At the DFT-r2SCAN level, the (010) surface of MgZn2Te3 in Cc (13.2 Å film) shows an electron affinity χ of 3.16 eV.
At the DFT-PBEsol level, neutral antisite Mg on the Ti sublattice in Cu₄TiMg in #123 (calculated in a cell of 24 atoms) shows a mean density of states in a window of roughly ±0.4 eV centred on E_F of 0.515 states/eV per atom and a highest spin moment of any atom of 0.001 μ_B.
At the r2SCAN+SOC level, IrPt2Al3 in Fmmm shows a mean density of states in a window of roughly ±0.4 eV centred on E_F of 0.212 states/eV per atom.
According to HSEsol, a (100)-oriented CuTi₂H₂ surface in #139 (t_film = 7.8 Å) has a theoretical electronic band gap of 0.00 eV.
According to GAM, the (010) surface of PbSnSSe in Cm (10.6 Å film) has an E_vac − E_VBM of 4.76 eV.
According to PET-MAD-S 1.6 (machine-learned potential), a neutral vacant Au site in Au₂RhY in #123 (32-atom cell, μ_i = μ_i(pure element)) has a formation energy of 1.47 eV.
At the DFT-r2SCAN level, neutral antisite Hf on the Ir sublattice in Au₃Ir₂Hf₃ in #189 (calculated in a cell of 24 atoms) shows a mean outward NN displacement Δr around the defect of 0.047 angstrom and a max. displacement of host atoms of 0.456 angstrom.
At the HSEsol level, Ga substituting for Zn (14-fold site) in Y4FeZn3 in P4/mmm (1 in 12) shows a mean density of states in a window of roughly ±0.4 eV centred on E_F of 0.593 states/eV per atom, a spin polarisation near the Fermi level of -3.14 % and a highest spin moment of any atom of 3.373 μ_B.
According to DFT (LDA), a (010)-oriented AuCsSe₃ surface in #15 (t_film = 13.1 Å) has an E_vac − E_VBM of 5.25 eV.
According to HSEsol, a (100)-oriented imiterite HgAg₂S₂ surface (t_film = 11.6 Å) has an E_vac − E_VBM of 6.24 eV.
According to PET-OMat-S (machine-learned potential), the (100) surface of NaAcPb2S4 in I4/mmm (14.8 Å film) has a surface energy σ of 0.28 J m-2.
At the DFT (LDA) level, Al substituting for Si (next to 2 C) in SnSi3CGe3 in Pmm2 (16.7% Al) shows a mean density of states in a window of roughly ±0.4 eV centred on E_F of 0.163 states/eV per atom.